{"compound": "La3Ga5O12", "space_group": "Ia-3d", "method": "r2SCAN", "Ga–O nearest-neighbor distance [angstrom]": 1.86, "La–O nearest-neighbor distance [angstrom]": 2.45}
{"compound": "benitoite-type BaTiSi3O9", "method": "r2SCAN", "remark": "signs depend on the cell's orientation", "piezoelectric stress coefficient e22 [C/m2]": 0.01}